DFT results

We ran HSE06+D3(BJ)//r²SCAN+rVV10 on cluster of 2 W atoms on Si(110) terminated by a single H on each top Si atom (lowest-energy motif found, surface reactions not excluded) (remark: the same calculation in r2SCAN+rVV10 missed its lab check; it reacts with the surface, and a lower structure may well be missing) and found that its binding energy per atom relative to isolated adatoms (positive = bound) is 0.31 eV and its per-atom atomization energy of the supported cluster, to free atoms and the bare surface is 5.08 eV.
When a 5-atom Ni cluster on α-cristobalite SiO2(101) with 4.9 single silanols per nm² (lowest form found, unreacted with the surface) is calculated with rev-vdW-DF2 (remark: the same calculation in r2SCAN+rVV10 missed its lab check; may include a change of the surface itself; rests on an intact structure that is metastable against reacting with the surface; a cluster changed between flat and heaped in this method), the binding energy per atom relative to isolated adatoms (positive = bound) is 1.22 eV, the energy cost of splitting off one atom as an isolated adatom is 1.79 eV, the energy per atom relative to the bulk metal is 2.15 eV and the dissociation energy into adsorbed 3-atom and 2-atom clusters is 2.54 eV.
We ran r²SCAN+rVV10 on Pt_2 cluster on the clean Ta-terminated θ-TaN(0001) surface (best structure from the search, no reaction with the substrate) (remark: this method missed its lab check; the program warned about an electronic state; the slab's magnetism may be an artefact) and found that its binding energy per atom relative to isolated adatoms (positive = bound) is -0.06 eV, its energy cost of splitting off one atom as an isolated adatom is -0.13 eV, its energy per atom relative to the bulk metal is -1.33 eV and its per-atom atomization energy of the supported cluster, to free atoms and the bare surface is 7.44 eV.
When Al_3/β-Mo₂N(001) (bare surface) (best structure from the search, no reaction with the substrate) is calculated with r²SCAN+rVV10 (remark: this method missed its lab check; the slab's magnetism may be an artefact), the binding energy per atom relative to isolated adatoms (positive = bound) is 0.21 eV, the energy cost of splitting off one atom as an isolated adatom is 0.49 eV, the energy per atom relative to the bulk metal is -0.54 eV and the per-atom atomization energy of the supported cluster, to free atoms and the bare surface is 4.28 eV.
We ran RPBE on Cu3/Ti(0001) (best structure from the search, no reaction with the substrate) (remark: the same calculation in r2SCAN+rVV10 missed its lab check; the slab's magnetism may be an artefact) and found that its binding energy per atom relative to isolated adatoms (positive = bound) is 0.14 eV, its energy cost of splitting off one atom as an isolated adatom is 0.17 eV, its energy per atom relative to the bulk metal is -0.14 eV and its per-atom atomization energy of the supported cluster, to free atoms and the bare surface is 3.17 eV.
We ran PBEsol on Au_6 on TiN(111) whose next N layer is fully replaced by NH (best structure from the search, no reaction with the substrate) (remark: the same calculation in r2SCAN+rVV10 missed its lab check; a larger cell may hold a lower, longer shape; an idealized termination) and found that its binding energy per atom relative to isolated adatoms (positive = bound) is 0.72 eV, its energy cost of splitting off one atom as an isolated adatom is 1.14 eV, its energy per atom relative to the bulk metal is 1.29 eV, its per-atom atomization energy of the supported cluster, to free atoms and the bare surface is 2.44 eV, its dissociation energy into adsorbed 4-atom and 2-atom clusters is 1.37 eV and its dissociation energy into adsorbed 3-atom and 3-atom clusters is 1.19 eV.
When a cluster of 6 copper atoms on an octahedrally coordinated (1T) PtSe₂ monolayer (best structure from the search, no reaction with the substrate) is calculated with PBEsol (remark: the same calculation in r2SCAN+rVV10 missed its lab check), the binding energy per atom relative to isolated adatoms (positive = bound) is 0.64 eV, the energy cost of splitting off one atom as an isolated adatom is 1.22 eV, the energy per atom relative to the bulk metal is 1.27 eV, the per-atom atomization energy of the supported cluster, to free atoms and the bare surface is 2.80 eV and the dissociation energy into adsorbed 4-atom and 2-atom clusters is 1.94 eV.
We ran RPBE on Ir_6 on clean IrO₂(110) (best structure from the search, no reaction with the substrate) (remark: the same calculation in r2SCAN+rVV10 missed its lab check; may include a change of the surface itself; the thin slab distorts) and found that its binding energy per atom relative to isolated adatoms (positive = bound) is 1.64 eV, its energy cost of splitting off one atom as an isolated adatom is 1.30 eV, its energy per atom relative to the bulk metal is 1.44 eV, its per-atom atomization energy of the supported cluster, to free atoms and the bare surface is 5.09 eV, its dissociation energy into adsorbed 4-atom and 2-atom clusters is 1.98 eV and its dissociation energy into adsorbed 3-atom and 3-atom clusters is 2.96 eV.
We ran PBEsol on a 3-atom Bi cluster on monolayer MoS2 (lowest form found, unreacted with the surface) (remark: the same calculation in r2SCAN+rVV10 missed its lab check) and found that its binding energy per atom relative to isolated adatoms (positive = bound) is 1.69 eV, its energy cost of splitting off one atom as an isolated adatom is 2.44 eV and its per-atom atomization energy of the supported cluster, to free atoms and the bare surface is 2.03 eV.
When Ta5/W(110) (best structure from the search, no reaction with the substrate) is calculated with PBEsol (remark: the same calculation in r2SCAN+rVV10 missed its lab check), the binding energy per atom relative to isolated adatoms (positive = bound) is 0.59 eV, the energy cost of splitting off one atom as an isolated adatom is 0.61 eV, the energy per atom relative to the bulk metal is 0.40 eV, the per-atom atomization energy of the supported cluster, to free atoms and the bare surface is 8.53 eV and the dissociation energy into adsorbed 3-atom and 2-atom clusters is 1.10 eV.
When a 6-atom Ir cluster on bare TiC(100) (lowest form found, unreacted with the surface) is calculated with r²SCAN+rVV10 (remark: this method missed its lab check; a larger cell may hold a lower, longer shape), the binding energy per atom relative to isolated adatoms (positive = bound) is 1.20 eV, the energy per atom relative to the bulk metal is 1.31 eV, the per-atom atomization energy of the supported cluster, to free atoms and the bare surface is 6.27 eV, the dissociation energy into adsorbed 4-atom and 2-atom clusters is 2.36 eV and the dissociation energy into adsorbed 3-atom and 3-atom clusters is 1.93 eV.
When Al5/Rh(111) (best structure from the search, no reaction with the substrate) is calculated with r²SCAN+rVV10 (remark: this method missed its lab check; a larger cell may hold a lower, longer shape; the program warned about an electronic state; the slab's magnetism may be an artefact), the binding energy per atom relative to isolated adatoms (positive = bound) is 0.17 eV, the energy cost of splitting off one atom as an isolated adatom is 0.29 eV, the energy per atom relative to the bulk metal is -1.18 eV, the per-atom atomization energy of the supported cluster, to free atoms and the bare surface is 4.92 eV and the dissociation energy into adsorbed 3-atom and 2-atom clusters is 0.36 eV.
We ran PBEsol on a 3-atom Cu cluster on the bare α-Al₂O₃(0001) surface (best structure from the search, no reaction with the substrate) (remark: the same calculation in r2SCAN+rVV10 missed its lab check; the flat form isn't level) and found that its binding energy per atom relative to isolated adatoms (positive = bound) is 1.18 eV, its energy cost of splitting off one atom as an isolated adatom is 1.28 eV, its energy per atom relative to the bulk metal is 1.69 eV and its per-atom atomization energy of the supported cluster, to free atoms and the bare surface is 2.38 eV.
We ran r²SCAN+rVV10 on In3/Al(111) (best structure from the search, no reaction with the substrate) (remark: this method missed its lab check) and found that its binding energy per atom relative to isolated adatoms (positive = bound) is 0.17 eV, its energy cost of splitting off one atom as an isolated adatom is 0.31 eV and its per-atom atomization energy of the supported cluster, to free atoms and the bare surface is 2.58 eV.
We ran PBEsol on a cluster of 3 Mn atoms on the bare monoclinic HfO₂(1̄11) surface (best structure from the search, no reaction with the substrate) (remark: the same calculation in r2SCAN+rVV10 missed its lab check; rests on an intact structure that is metastable against reacting with the surface) and found that its binding energy per atom relative to isolated adatoms (positive = bound) is 0.66 eV and its energy cost of splitting off one atom as an isolated adatom is 1.10 eV.
We ran PBEsol on a 3-atom Al cluster on bare InP(110) (lowest form found, unreacted with the surface) (remark: the same calculation in r2SCAN+rVV10 missed its lab check; may include a change of the surface itself; the flat form isn't level) and found that its binding energy per atom relative to isolated adatoms (positive = bound) is 0.30 eV, its energy cost of splitting off one atom as an isolated adatom is 0.64 eV, its energy per atom relative to the bulk metal is 0.82 eV and its per-atom atomization energy of the supported cluster, to free atoms and the bare surface is 2.99 eV.
When graphene-supported Ti_3 cluster (best structure from the search, no reaction with the substrate) is calculated with PBEsol (remark: the same calculation in r2SCAN+rVV10 missed its lab check), the binding energy per atom relative to isolated adatoms (positive = bound) is 1.50 eV, the energy cost of splitting off one atom as an isolated adatom is 2.43 eV, the energy per atom relative to the bulk metal is 2.22 eV and the per-atom atomization energy of the supported cluster, to free atoms and the bare surface is 3.60 eV.
We ran RPBE on Al_3 cluster on the clean W-terminated WC(0001) surface (best structure from the search, no reaction with the substrate) (remark: the same calculation in r2SCAN+rVV10 missed its lab check) and found that its binding energy per atom relative to isolated adatoms (positive = bound) is 0.78 eV, its energy cost of splitting off one atom as an isolated adatom is 1.49 eV, its energy per atom relative to the bulk metal is -0.40 eV and its per-atom atomization energy of the supported cluster, to free atoms and the bare surface is 3.56 eV.
When Ir_6 on one layer of hexagonal BN (h-BN) (best structure from the search, no reaction with the substrate) is calculated with rev-vdW-DF2 (remark: the same calculation in r2SCAN+rVV10 missed its lab check), the binding energy per atom relative to isolated adatoms (positive = bound) is 3.59 eV, the energy cost of splitting off one atom as an isolated adatom is 5.25 eV, the energy per atom relative to the bulk metal is 3.11 eV, the per-atom atomization energy of the supported cluster, to free atoms and the bare surface is 4.60 eV, the dissociation energy into adsorbed 4-atom and 2-atom clusters is 5.09 eV and the dissociation energy into adsorbed 3-atom and 3-atom clusters is 5.86 eV.
We ran PBEsol on Mo_3 on clean AlN(101̄0) (best structure from the search, no reaction with the substrate) (remark: the same calculation in r2SCAN+rVV10 missed its lab check) and found that its binding energy per atom relative to isolated adatoms (positive = bound) is 1.70 eV, its energy cost of splitting off one atom as an isolated adatom is 2.22 eV, its energy per atom relative to the bulk metal is 2.48 eV and its per-atom atomization energy of the supported cluster, to free atoms and the bare surface is 4.64 eV.
We ran PBEsol on Ir5/Ru(0001) (best structure from the search, no reaction with the substrate) (remark: the same calculation in r2SCAN+rVV10 missed its lab check; a larger cell may hold a lower, longer shape) and found that its binding energy per atom relative to isolated adatoms (positive = bound) is 0.63 eV, its energy cost of splitting off one atom as an isolated adatom is 1.16 eV, its energy per atom relative to the bulk metal is 0.87 eV, its per-atom atomization energy of the supported cluster, to free atoms and the bare surface is 7.51 eV and its dissociation energy into adsorbed 3-atom and 2-atom clusters is 1.48 eV.
When a 2-atom Rh cluster on β-Si3N4(0001) with 6.0 Si-H and 6.0 NH per nm² (lowest form found, including any reaction with the surface) is calculated with r²SCAN+rVV10 (remark: this method missed its lab check; it reacts with the surface, and a lower structure may well be missing), the binding energy per atom relative to isolated adatoms (positive = bound) is 0.61 eV, the energy per atom relative to the bulk metal is 2.13 eV and the per-atom atomization energy of the supported cluster, to free atoms and the bare surface is 3.66 eV.
We ran r²SCAN+rVV10 on a 5-atom Ir cluster on Mo(110) (lowest form found, unreacted with the surface) (remark: this method missed its lab check) and found that its binding energy per atom relative to isolated adatoms (positive = bound) is 0.24 eV, its energy cost of splitting off one atom as an isolated adatom is 0.43 eV, its energy per atom relative to the bulk metal is -0.09 eV, its per-atom atomization energy of the supported cluster, to free atoms and the bare surface is 7.66 eV and its dissociation energy into adsorbed 3-atom and 2-atom clusters is 0.77 eV.
When Rh2/Ta(110) (best structure from the search, no reaction with the substrate) is calculated with RPBE (remark: the same calculation in r2SCAN+rVV10 missed its lab check), the binding energy per atom relative to isolated adatoms (positive = bound) is -0.10 eV, the energy cost of splitting off one atom as an isolated adatom is -0.20 eV, the energy per atom relative to the bulk metal is -1.07 eV and the per-atom atomization energy of the supported cluster, to free atoms and the bare surface is 6.05 eV.